Simulation summary

1. As2 Ni2 Tb1 (1 1 2) surface (P4/nmm): r2SCAN r2SCAN molecular adsorption energy of CH4 -0.29 eV
2. Ni2 Sb2 Sm1 (1 0 0) surface (P4/nmm): r2SCAN r2SCAN molecular adsorption energy of CH4 -0.24 eV